compound & symmetry & case & method & remark & work function [eV] \\
\hline
InAg(11$\bar{2}$0) surface & P3m1, trigonal & 4.9 Å thick film & optB88-vdW & - & 4.3 \\
Co$_{3}$Mo(111) surface & Pm$\bar{3}$m, cubic & 4.1 Å thick film & PBE & - & 4.9 \\
trigonal BaSi2 & P-3m1 & (11-20) surface, 6.1 Å film & PBEsol & - & 3.0 \\
NiPtCoFe$_{3}$(010) surface & Amm2, orthorhombic & 7.4 Å thick film & PBE & - & 4.7 \\
BiSbSe$_{2}$Te & - & substitutional I on the Se site (next to 1 Bi and 2 Sb) in a sheet, 1 out of 8 & SCAN & doubtful & 4.7 \\
CaZrSi2 & - & (010) film, about 8 Å thick (on the ordered crystal's own axes) & LDA & - & 3.8 \\
Sr$_{2}$N (strontium subnitride) & R$\bar{3}$m, rhombohedral & (11$\bar{2}$0) facet, 5.7 Å thick film & r2SCAN+D3(BJ) & - & 2.2 \\
SnSi$_{3}$CGe$_{3}$(010) surface & Cm, monoclinic & 7.6 Å thick film & PBE & doubtful & 4.5 \\
Al$_{2}$Cu$_{3}$(100) surface & C2/m, monoclinic & 3.5 Å thick film & PBEsol & - & 4.3 \\
MoNbSe$_{4}$ & Cm, monoclinic & freestanding sheet, 1-layer & r2SCAN+rVV10 & - & 5.7 \\
V$_{2}$CO(11$\bar{2}$0) surface & R$\bar{3}$m, rhombohedral & 8.7 Å thick film & PBE & - & 3.9 \\
MnP-type PdSi & Pnma & (001) surface, 9.1 Å film & r²SCAN & - & 4.8 \\
ScNbS4 & P2/m & sheet, 3 layers & PBE+D3(BJ) & - & 6.1 \\
ordered Sn$_{0.5}$Ge$_{0.25}$Si$_{0.25}$(010) surface & Cm, monoclinic & 11.0 Å thick film & r2SCAN+rVV10 & - & 4.2 \\
NiCo$_{2}$Fe$_{3}$(11$\bar{2}$0) surface & P$\bar{3}$m1, trigonal & 8.0 Å thick film & PBE & - & 4.8 \\
InTaSe$_{2}$(11$\bar{2}$0) surface & P$\bar{6}$m2, hexagonal & 10.2 Å thick film & PBEsol & - & 4.2 \\
Ni$_{2}$Co$_{2}$Fe & - & thin film exposing the (100) face, slab thickness of about 11 Å, indexed in the ordered cell, Co atoms nearest the surface replaced with Mn & PBEsol & - & 4.4 \\
Mn2Fe3 & C2/m & (100) surface, 3.5 Å film & LDA & doubtful & 5.0 \\
Fe$_{2}$Cr(10$\bar{1}$0) surface & P$\bar{3}$m1, trigonal & 13.7 Å thick film & vdW-DF & - & 4.2 \\
Ge$_{2}$BiSbTe$_{5}$(010) surface & Cm, monoclinic & 9.1 Å thick film & LAK & - & 4.5 \\
MoP4 & C2/c & (001) surface, 8.1 Å film & PBEsol & - & 4.8 \\
ordered NiGe$_{0.5}$Si$_{0.5}$(100) surface & Pmn2$_{1}$, orthorhombic & 10.2 Å thick film & PBE & - & 4.7 \\
NbTaPdS$_{6}$ & Cm, monoclinic & freestanding sheet, 1-layer & PBEsol & - & 5.7 \\
zinc-blende gallium bismuthide(110) surface & F$\bar{4}$3m, cubic & 6.7 Å thick film & PBE & doubtful & 4.2 \\